According to DFT-PBEsol, tetragonal FeNi6 (space group I4/mmm) has a lowest optical phonon at the zone centre (negative if imaginary) of 101.9 cm⁻¹.
According to SevenNet-l3i5 (machine-learned potential), a neutral Zr-site vacancy (11-fold site) in trigonal Zr6PtGe2 (space group P31m) (27-atom supercell, referenced to the pure elements) has a formation energy of 2.54 eV.
At the rVV10 level, a sheet of NiC4N2H8O4 (space group C2/m) (1 layer) shows a magnetic moment of 0.11 μB/atom.
According to DFT (r2SCAN), a neutral Se-on-Sn antisite (next to 2 S and 2 Se) in a sheet of Sn3Se3S (28-atom cell) (remark: doubtful) has an electron affinity of 4.93 eV.
According to hybrid DFT (HSE06), a (100)-oriented film of BaPdSn3 (≈10 Å thick, Pd → Pt substitution at the outermost Pd sites) has a calculated band gap of 0.00 eV.
At the DFT (r2SCAN) level, rhombohedral La3Rh2 (space group R-3) shows a density of states within about 0.4 eV of the Fermi level of 0.787 states/eV per atom.
At the DFT-PBEsol level, a neutral Zr-site vacancy in tetragonal ZrNb2Al (space group P4/mmm) (simulation box of 32 atoms) shows a density of states within about 0.4 eV of the Fermi level of 0.955 states/eV per atom.
According to DFT (r2SCAN), the (11-20) surface of trigonal YIr2O6 (space group P-31m) (10.4-Å-thick slab) (remark: not the ground state; doubtful: the cells may differ in a second way, such as a distortion that only some of them made, so their differences needn't come from the stated change) has a largest spin moment on one atom of 0.429 μB.
At the DFT (LDA) level, NiZnAs (space group P4/nmm) shows a volume of 13.7 Å³/atom.
At the hybrid DFT (HSE06) level, a substitutional Sb impurity at the As site in triclinic H2CuFe2As2O10 (space group P-1) (1 out of 4) (remark: not the ground state; doubtful) shows a calculated widest gap near the Fermi level of 3.466 eV, a calculated gap between filled and empty levels of 3.466 eV, a net spin moment of the cell of 20 μB and a largest spin moment on one atom of 4.262 μB.
At the DFT (r2SCAN) level, a neutral Rh-site vacancy in trigonal Y3Rh2AuZn3 (space group P31m) (27-atom supercell, referenced to the pure elements) shows a formation energy of 1.83 eV.
According to rev-vdW-DF2, monoclinic MnGe2Cl6 (space group C2/m) has a largest spin moment on one atom of 4.403 μB.
According to optB88-vdW, orthorhombic Sn3Si6C (space group Imm2) has a density of states within about 0.2 eV of the Fermi level of 0.124 states/eV per atom.
At the hybrid DFT (HSE06) level, the (101) surface of tetragonal Co2Al3 (space group I4/mmm) (8.6-Å-thick slab) shows a calculated band gap of 0.00 eV.
According to DFT (r2SCAN), orthorhombic V3Pd6Cu2Ag (space group Cmmm) has a density of states within about 0.4 eV of the Fermi level of 0.829 states/eV per atom and an energy of mixing from VPd2Ag and VPd2Cu in the P4/mmm structure of 16.45 meV/atom.
At the HSE12 level, the (010) surface of monoclinic ordered Bi2Se0.5Te2.5 (space group C2/m) (4.3-Å-thick slab) shows an electron affinity of 4.46 eV.